Simulation summary

1. Ba4Sr3CaTe8 (R-3m): r2SCAN meta-GGA formation energy -2.05 eV/atom
2. tetragonal AlClH<sub>4</sub>Na<sub>2</sub>O<sub>4</sub> (P4/nmm), neutral aluminum antisite on the sodium site, 48-atom supercell: HSE06 hybrid DFT (remark: doubtful: the cell's symmetry or starting geometry may have kept it from a lower structure) calculated largest gap near E<sub>F</sub> 5.583 eV, calculated ε(lowest unoccupied) − ε(highest occupied) 0.000 eV
3. monoclinic CoHfSi<sub>2</sub>Zr (C2/m), (010) face, slab thickness = 7.7 Å: r2SCAN meta-GGA calculated bandgap 0.00 eV
4. Pt5Pd3 (R-3m), Cu substituting for Pd, 1 in 12: HISS electronic density of states near the Fermi level (within about 0.4 eV) 1.008 states/eV per atom
5. orthorhombic AgF<sub>3</sub>K (Pnma): r2SCAN meta-GGA electronic density of states near the Fermi level (within about 0.4 eV) 0.286 states/eV per atom
6. monoclinic O<sub>4</sub>WZn (P2<sub>1</sub>/c): DFT-LDA (remark: doubtful: it includes the strain energy of another functional's geometry) formation energy -2.17 eV/atom; vs experimental value: O4WZn (P2/c): formation enthalpy = -293 kcal/mol (298 K)
7. triclinic PS<sub>9</sub>Se<sub>2</sub>Ta<sub>2</sub>W<sub>4</sub> (P1), near configuration: rVV10 electronic density of states near the Fermi level (within about 0.4 eV) 0.328 states/eV per atom, pair binding energy (negative = bound) -0.660 eV
8. orthorhombic Cu<sub>2</sub>GeS<sub>3</sub> (Cmc2<sub>1</sub>), (100) face, slab thickness = 11.0 Å: r2SCAN+rVV10 specific surface energy 0.45 J/m²